Simulation summary

When Na3PS4 (space group Pmn21) is calculated with r2SCAN, the E_form is -1.0 eV per atom.

We ran PET-MAD-S 1.6 (machine-learned potential) on BaSrNi2Sn2 (space group Cm) (+1.5% biaxial strain in the (001) plane) and found that its energy relative to the unstrained structure is 2.741 meV/atom and its ⟨σ∥⟩ (tension positive) is 1.109 GPa.

When CdAg3 (space group Pm-3m) is calculated with r2SCAN, the V/N is 18 Å3/atom.

We ran r2SCAN on In4NP2Sb (space group P3m1) (P3m1 configuration, 30% heteroatomic pairs) and found that its V/N is 25 Å3/atom.